First-principles data

rev-vdW-DF2//r2SCAN+rVV10 gives the reaction [C4H12NSi]* + Ru(cymene)(chd) → [C4H12NSi]Ru(cymene)* + chd (Ru(cymene)(chd) = (1,3-cyclohexadiene)(p-cymene)ruthenium) at a full inhibitor layer of bis(dimethylamino)dimethylsilane (bound by SiMe2(NMe2)2 + H* → SiC4H12N* + C2H7N; 2.1 per nm²) on amorphous SiO2 with 4.1 OH per nm² (1.45 nm² cell) (remark: not checked against measurements; a spectator ligand has slipped on or left its metal; one patch of a glass that a learned potential made; the slab has a lower form) a reaction energy from the separated reactants to the separated products of 2.54 eV.

RPBE//rev-vdW-DF2 gives SiH2Cl2* -> SiHCl2* + H* on IrSi(011) with Si termination, in the b < a < c setting (remark: not checked against measurements) a reaction energy E_rxn, non-interacting separate adsorbates of -1.35 eV.

optB88-vdW//r2SCAN+rVV10 predicts that the reaction Ge-H* + SiH2Cl2 → Ge-Cl* + SiH3Cl on H/Ge(100)-(2×1) at one H per dimer atom (1.28 nm² of surface per supercell) (remark: not checked against measurements) has a ΔE_r for forming the adsorbed products from the non-interacting reactants of -0.30 eV, a reaction energy from the separated reactants to the separated products of 0.04 eV and a by-product desorption energy of 0.34 eV.

r2SCAN+rVV10//rev-vdW-DF2 gives breakdown of CH3N(C)CH2C(CH)O already adsorbed on nickel (111) into CH3N(C)CH2CO* and CH* (remark: not checked against measurements) a reaction energy E_rxn, non-interacting separate adsorbates of 0.21 eV.

r2SCAN+rVV10 gives the reaction O-H* + MoF6 → O-MoF5* + HF on a-Si2N2O with NH2, OH and NH surface densities of 1.7, 3.4 and 3.4 nm⁻² (1.18 nm² of surface per supercell) (remark: not checked against measurements; its edge-sharing tetrahedra may be unusually reactive; one patch of a glass that a learned potential made; the slab has a lower form) a ΔE_r for forming the adsorbed products from the non-interacting reactants of -1.19 eV, a reaction energy from the separated reactants to the separated products of -0.57 eV and a by-product desorption energy of 0.63 eV.

rev-vdW-DF2 gives the bond-breaking step that turns adsorbed AlH2Cl into adsorbed AlH2 plus chlorine adatom on Al/Ni-terminated NiAl(110) (remark: this method puts whole depositions too far uphill) a reaction energy E_rxn, non-interacting separate adsorbates of 0.48 eV.

r2SCAN+rVV10 predicts that the reaction AlMe2(OiPr) → AlC4H10O* + CH3* (AlMe2(OiPr) = isopropoxodimethylaluminium) at a full inhibitor layer of bis(dimethylamino)dimethylsilane (bound by SiMe2(NMe2)2 → SiC4H12N* + C2H6N*; 1.3 per nm²) on bare W(110) (1.48 nm² cell) (remark: not checked against measurements) has a ΔE_r for forming the adsorbed products from the non-interacting reactants of -1.19 eV.

rev-vdW-DF2 gives CH3CC* + O* → CH2CC* + OH* on Mo(321) (remark: not checked against measurements) a reaction energy E_rxn, non-interacting separate adsorbates of 0.57 eV.

RPBE//rev-vdW-DF2 predicts that surface decomposition of Al(C2H5)3F* to Al(C2H5)3* + F* on the Al termination of Al3Ta(110) (remark: this method puts whole depositions too far uphill) has a reaction energy E_rxn, non-interacting separate adsorbates of 0.45 eV.

rev-vdW-DF2//r2SCAN+rVV10 predicts that the reaction Ru(EtCp)* + H2 → RuH(EtCp)* + H* (with that H on an atom that held the fragment) on amorphous Si3N4 with 4.3 NH2 and 4.3 NH per nm², carrying the product of N-H* + Ru(EtCp)(dmpd) → N-Ru(EtCp)* + Hdmpd (1.16 nm² of surface per supercell) (remark: not checked against measurements; its edge-sharing tetrahedra may be unusually reactive; one patch of a glass that a learned potential made; the precursor's own reaction is doubtful; the reference surface relaxed to a lower form; the slab has a lower form) has a ΔE_r for forming the adsorbed products from the non-interacting reactants of -0.23 eV.

rev-vdW-DF2 gives the reaction Al(N(CH3)2)(EtCp)* → Al(EtCp)* + N(CH3)2* on Al/Ir-terminated IrAl(110) (remark: this method puts whole depositions too far uphill) a reaction energy E_rxn, non-interacting separate adsorbates of 0.32 eV.

RPBE//rev-vdW-DF2 gives the reaction Ni(CH3N(CH2)CH2CH2N(CH3)CH3)Cl2* → NiCl2* + CH3N(CH2)CH2CH2N(CH3)CH3* on Ni/Si-terminated NiSi(111) (remark: this method puts whole depositions too far uphill) a reaction energy E_rxn, non-interacting separate adsorbates of -0.06 eV.

rev-vdW-DF2 gives the dissociation step *Al(CH2CHCH2)Cl → *AlCl + *CH2CHCH2 on the (110) facet of RhAl terminated by both Al and Rh (remark: this method puts whole depositions too far uphill) a reaction energy E_rxn, non-interacting separate adsorbates of -0.37 eV.

RPBE//rev-vdW-DF2 gives CHOH(ads) → HCO(ads) + H(ads) on the Rh(211) surface (remark: not checked against measurements) a reaction energy E_rxn, non-interacting separate adsorbates of 0.07 eV.

r2SCAN+rVV10 gives the reaction O-[C5H13O2Si]* + MoO2Cl2 → O-MoOCl2(O[C5H13O2Si])* at a full inhibitor layer of trimethoxy(propyl)silane (bound by Si(nPr)(OMe)3 + H* → SiC5H13O2* + CH4O; 2.0 per nm²), less one molecule per cell, on OH-terminated amorphous TiO2 (4.1 OH nm⁻²) (1.46 nm² of surface per supercell) (remark: not checked against measurements; one patch of a glass that a learned potential made; other bonds change too) a ΔE_r for forming the adsorbed products from the non-interacting reactants of -0.70 eV.

r2SCAN+rVV10 gives the reaction HfI4 → HfI3* + I* on clean Cu(111) surface (0.88 nm² of surface per supercell) (remark: not checked against measurements) a ΔE_r for forming the adsorbed products from the non-interacting reactants of -2.74 eV.

r2SCAN+rVV10 gives the reaction H* + H* → H2(g) (recombinative desorption) at the two atoms of one dimer (Si-H and Si-H) on otherwise clean (2×1)-Si(001) with a lone C atom right below the active site (slab model with a 2.36 nm² lateral cell) (remark: not checked against measurements) a ΔE_rxn (separated products) of 2.25 eV, a reaction energy ΔE before by-product desorption, products adsorbed of 2.18 eV and a product desorption energy of 0.07 eV.

rev-vdW-DF2//r2SCAN+rVV10 gives the reaction O-[C3H9Si]* + Hf(NMe2)4 → O-Hf(NMe2)3* + [C3H9Si]NMe2 (Hf(NMe2)4 = tetrakis(dimethylamido)hafnium) at a full inhibitor layer of (dimethylamino)trimethylsilane (bound by SiMe3(NMe2) + H* → SiC3H9* + C2H7N; 2.7 per nm²) on OH-terminated amorphous Al2O3 (7.2 OH nm⁻²) (1.11 nm² of surface per supercell) (remark: not checked against measurements; one patch of a glass that a learned potential made; the slab has a lower form) a ΔE_r for forming the adsorbed products from the non-interacting reactants of 0.42 eV and a reaction energy from the separated reactants to the separated products of -0.13 eV.

RPBE//rev-vdW-DF2 gives the reaction O2* → 2 O* on Al-terminated RuAl(100) (remark: not checked against measurements) a reaction energy E_rxn, non-interacting separate adsorbates of -3.48 eV.

rev-vdW-DF2//r2SCAN+rVV10 predicts that the etch step O3(g) → O (on 1 Ir) + O2 (on 2 Ir) (O3 breaking its O-O bond) on clean Ir(111) surface (periodic surface cell, 1.02 nm² in area) (remark: not checked against measurements; its electronic state is in doubt) has an E(product) − E(separated reactants) of -3.55 eV.

RPBE//rev-vdW-DF2 predicts that the reaction cymene* → cyclo[C(CH(CH2)(CH3))CHCHC(CH3)CHCH]* + H* on Ru(10-15) (cymene: p-cymene) (remark: not checked against measurements) has a reaction energy E_rxn, non-interacting separate adsorbates of -0.42 eV.

r2SCAN+rVV10 gives the reaction Hf-N + H2O → Hf-OH + H-N of one molecule with one Hf-N bond in Hf2Si2O5N2 in non-crystalline form (arithmetic mean across 3 typical bonds) (remark: this method missed its lab check on reaction energies; a learned potential made the glass; the search is unsure in glasses with a metal; many such bonds gave no path; at some sites the attacked bond doesn't fully break) an E(product) − E(empty glass) − E(free molecule) of 0.21 eV.

r2SCAN+rVV10 gives the reaction [C6H6N]* + HfCl4 → Cl* + [C6H6N]HfCl3 at a full inhibitor layer of aniline (bound by aniline → C6H6N* + H*; 4.5 per nm²) on clean C54-TiSi2(001) (1.57 nm² of surface per supercell) (remark: not checked against measurements; the slab has a lower form) a reaction energy from the separated reactants to the separated products of 0.93 eV.

r2SCAN+rVV10 predicts that the etch step *GeF2 + HF(g) → *GeF2-F + H (on 1 O) (HF splitting its H-F bond) on fluorinated rutile GeO2(110), with 5.6 terminal F and 5.6 bridging F per nm² (at a site with one Ge that starts bonded to O at 1.84, O at 1.84, O at 1.86, O at 1.86, F at 1.92 and F at 1.92 Å, 1.07 nm² cell) (remark: not checked against measurements; other bonds change too; sensitive to the slab's thickness; the product isn't quite the equation's) has an E(product) − E(separated reactants) of 1.29 eV.

HSE06-D3(BJ)//r2SCAN+rVV10 gives the reaction Ru(tmm)(CO)3 → Ru(tmm)(CO)2* + CO (Ru(tmm)(CO)3 = tricarbonyl(trimethylenemethane)ruthenium) at a full inhibitor layer of (dimethylamino)trimethylsilane (bound by SiMe3(NMe2) + H* → SiC3H9* + C2H7N; 3.4 per nm²), less one molecule per cell, on OH-terminated amorphous InGaZnO4 (6.9 OH nm⁻²) (1.16 nm² of surface per supercell) (remark: not checked against measurements; one patch of a glass that a learned potential made; the slab has a lower form) a ΔE_r for forming the adsorbed products from the non-interacting reactants of 1.60 eV and a reaction energy from the separated reactants to the separated products of 1.49 eV.

optB88-vdW//rev-vdW-DF2 gives the reaction chain-C6* → CCCCC* + C* on Ru/Si-terminated CsCl-type RuSi(110) (chain-C6: a chain of bare carbon atoms) (remark: not checked against measurements) a reaction energy E_rxn, non-interacting separate adsorbates of 0.70 eV.

optB88-vdW//r2SCAN+rVV10 gives the reaction RuCp2 → C10H9Ru* + H* (by C-H scission, with the H going to the surface's N; RuCp2 = bis(cyclopentadienyl)ruthenium) at a full inhibitor layer of butanal (bound by butanal → C4H7O* + ½ H2; 5.6 per nm²), less one molecule per cell, on clean TiN(100) (1.78 nm² of surface per supercell) (remark: not checked against measurements; a spectator ligand has slipped on or left its metal) a ΔE_r for forming the adsorbed products from the non-interacting reactants of 2.61 eV.

rev-vdW-DF2 predicts that the formation of Ti(N(CH3)2)2Cl* and AlCl3* from Ti(N(CH3)2)2Cl2* and AlCl2* on the Al termination of Al3Ti(110) (remark: this method puts whole depositions too far uphill) has a reaction energy E_rxn, non-interacting separate adsorbates of -0.05 eV.

optB88-vdW//r2SCAN+rVV10 predicts that the reaction [C4H10O3P]* + Ru(tmm)(CO)3 → [C4H10O3P]Ru(tmm)(CO)2* + CO (Ru(tmm)(CO)3 = tricarbonyl(trimethylenemethane)ruthenium) at a full inhibitor layer of butylphosphonic acid (bound by BuPO3H2 + OH* → PC4H10O3* + H2O; 3.3 per nm²), less one molecule per cell, on amorphous HfO2 with 6.7 OH per nm² (1.19 nm² cell) (remark: not checked against measurements; one patch of a glass that a learned potential made; the separated products may be too high) has a reaction energy from the separated reactants to the separated products of 0.60 eV.

r2SCAN+rVV10//rev-vdW-DF2 predicts that the formation of CCCC* and C2* from open-chain C6* on CoSi(100) terminated with both Co and Si atoms (chain-C6: a chain of bare carbon atoms) (remark: not checked against measurements; the slab's lower magnetic state isn't used) has a reaction energy E_rxn, non-interacting separate adsorbates of 0.38 eV.

rev-vdW-DF2 gives the β-Mo2N(001) surface reaction MoNF3(ad) + H(ad) → MoNF2(ad) + HF(ad) (Mo/N termination) (remark: this method puts whole depositions too far uphill) a reaction energy E_rxn, non-interacting separate adsorbates of 1.92 eV.

RPBE//rev-vdW-DF2 predicts that chlorine transfer from adsorbed SiClN(C(CH3)(NCH3))(CH3) to the Si-terminated (111) face of NiSi2 (forming SiN(C(CH3)(NCH3))(CH3)* + Cl*) (remark: not checked against measurements) has a reaction energy E_rxn, non-interacting separate adsorbates of -0.32 eV.